Zr2PtGe2 (space group C2/m) was studied in vdW-DF3-opt2, where its mean atomic volume equals 18.0 Å3/atom.
A (100)-oriented surface of NbW₄Mo intermetallic (space group Cmm2) (slab thickness = 9.5 Å) was studied in r2SCAN, where its mean nearest-neighbour (NN) spacing equals 2.587 angstrom, its film thickness t from the outermost nuclear positions equals 8.042 angstrom and its shortest nearest-neighbor distance equals 2.450 angstrom.
Within SOGGA, a S-for-C substitution in molybdenum platinum carbide (Mo₂PtC) (space group P-3m1) (sublattice concentration 1/9) is found to have a density of states within about 0.4 eV of the Fermi energy of 0.752 states/eV per atom.
A neutral N-on-P antisite in InB4N4P (space group R3m) (40-atom cell) was studied in HSEsol, where its density of states within about 0.4 eV of the Fermi energy equals 0.105 states/eV per atom.
Within PBEsol, a neutral Cu vacancy in LaNi4Cu (space group P-6m2) (36-atom cell, from the pure elements) is found to have a formation enthalpy of 0.85 eV.
Within r2SCAN, a (100)-oriented surface of Nb₂Rh intermetallic (space group I4/mcm) (slab thickness = 12.4 Å) is found to have a density of states within about 0.2 eV of the Fermi energy of 1.050 states/eV per atom.
A Ba-for-Ca substitution in SrCaPd₄Sn₂ intermetallic (space group P-6m2) (sublattice concentration 1/4) was studied in r2SCAN, where its a equals 4.599 angstrom, its unit-cell edge length c equals 10.20 angstrom, its average nearest-neighbor distance at the 14-coordinate dopant site equals 3.460 angstrom and its lattice volume change on a per-atom basis equals 4.591 %.
A (11-20)-oriented surface of magnesium hafnium arsenide (MgHfAs₂) (space group R-3m) (slab thickness = 11.4 Å) was studied in LDA (remark: doubtful: it includes the strain energy of another functional's geometry), where its surface energy σ equals 1.24 J/m2.
A neutral missing Se atom (site 5 of 6) in In₃Ga₅Se₆S₂ (space group Pm) (32-atom cell, chemical potentials of the pure elements) was studied in rVV10, where its formation enthalpy equals 1.81 eV.
Within r2SCAN, a Pr-for-Ce substitution in ceria (CeO₂) (space group Fm-3m) (sublattice concentration 1/16) is found to have a substitution energy E_sub of 1.37 eV.
A Sc-for-Ta substitution in TiTaMo₂ intermetallic (space group P4/mmm) (sublattice concentration 1/8) was studied in HSE12, where its density of states within about 0.4 eV of the Fermi energy equals 1.007 states/eV per atom.
Within MACE-MPA-0 (machine-learned potential), the (110) surface of V3Mo (space group Fm-3m) (8.5 Å film) is found to have a surface energy σ of 2.62 J/m2.
A neutral missing F atom (5-fold site) in cesium zinc fluoride (Cs₂ZnF₅) (space group P4/mmm) (32-atom cell, chemical potentials of the pure elements) was studied in r²SCAN+SOC (remark: doubtful: it includes the strain energy of another functional's geometry), where its formation enthalpy equals 0.54 eV.
A neutral La interstitial in La3Ir4P4 (space group Immm) (33-atom cell) was studied in TM, where its density of states within about 0.4 eV of the Fermi energy equals 0.473 states/eV per atom.
potassium sodium thallium chloride (KNaTl₂Cl₈) (space group I-4) was studied in PET-OMAD-S (machine-learned potential), where its B0 equals 14 GPa.
Within HSE06, the (100) surface of SrIn2Bi (space group Pmmn) (4.9 Å film) is found to have a vacuum work function of 3.94 eV.